Crystal & Functional & Remark & Thermochemical threshold E$_{th}$(0 K) [eV] \\
\hline
the gas-phase dissociative electron attachment e⁻ + CHFI → CHI + F⁻ & r²SCAN-D4//ωB97X-D3(BJ) & not checked against measurements; a ground state's spin is unsure & 1.83 \\
electron-induced loss of a singly charged chlorine cation from gas-phase SbCl$_3$(OH$_2$) leaving neutral SbCl$_2$(OH$_2$) and 2 free electrons & B2GP-PLYP-D3(BJ)//ωB97X-D3(BJ) & not checked against measurements & 16.27 \\
the gas-phase dissociative electron attachment e⁻ + In(NHMe)3 → In(NHMe)2 + NHMe⁻ & r²SCAN-D4//ωB97X-D3(BJ) & not checked against measurements & 2.04 \\
Zr(OH)$_2$⁺ formation from gas-phase ZrO(OH)$_2$ (e⁻ + ZrO(OH)$_2$ → Zr(OH)$_2$⁺ + O + 2e⁻) & PBE0-D3(BJ)//ωB97X-D3(BJ) & not checked against measurements & 13.43 \\